PBE run on ordered Cd₀.₅Hg₀.₅BeS₂ in P3m1 finished: formation energy per atom = -0.59 eV per atom